Simulation summary

r²SCAN molecular dynamics run on bare (100) face of Si with tilted dimers in p(2×2) periodicity, one impact of a neutral 50 eV Xe atom, normal incidence, impact parameter 1.79 Å to a topmost Si and 0.84 Å to a second Si 1.4 Å below the top, T = 0 K, at maximum force on the projectile (remark: one trajectory, not a mean) finished: net force on the projectile = 19.0 eV/Å, instantaneous distance of the projectile from the nearest silicon atom = 1.98 Å, projectile position along the inward surface normal, with the highest host atom as zero = 0.14 Å, kinetic energy E_kin of the bombarding particle = 31.74 eV